DFT results

LDA predicts that a neutral native Ge interstitial in cubic ordered Mg2Si0.25Ge0.75 (Pm-3m) (24-atom simulation cell) has a total spin magnetic moment of the cell of 0.051 μ_B and a maximum site-projected spin moment of 0.008 μ_B.
AM05 gives Si-site Bi in X1-La2SiO5 (1 of 4 replaced) a total spin magnetic moment of the cell of 0.999 μ_B and a maximum site-projected spin moment of 0.319 μ_B.
PBEsol predicts that Sc-site Pb in a sheet of ScPS4 (1 of 6 replaced) has a total spin magnetic moment of the cell of 0.984 μ_B and a maximum site-projected spin moment of 0.116 μ_B.
r2SCAN gives a neutral vacancy on the N sublattice in tetragonal WTiK2N4 (I-4) (40-atom simulation cell) a total spin magnetic moment of the cell of 1 μ_B and a maximum site-projected spin moment of 0.159 μ_B.
r2SCAN gives a neutral vacancy on the B sublattice in orthorhombic Al3BP2As2 (Pmm2) (72-atom simulation cell) (remark: doubtful) a total spin magnetic moment of the cell of 0.197 μ_B and a maximum site-projected spin moment of 0.020 μ_B.
AM05 gives Ba-site Ti (9-fold site) in orthorhombic BaSi2 (1 of 8 replaced) a total spin magnetic moment of the cell of 2 μ_B and a maximum site-projected spin moment of 1.388 μ_B.
r2SCAN+rVV10 gives Cu-site Li (site 1 of 3) in gamma-MoCuO4 (1 of 6 replaced) a total spin magnetic moment of the cell of 4 μ_B and a maximum site-projected spin moment of 0.698 μ_B.
PBEsol gives a neutral O interstitial in CsMnO6At (P312) (27-atom cell) (remark: doubtful: the cell isn't fully relaxed) a total spin magnetic moment of the cell of 10.39 μ_B and a maximum site-projected spin moment of 2.354 μ_B.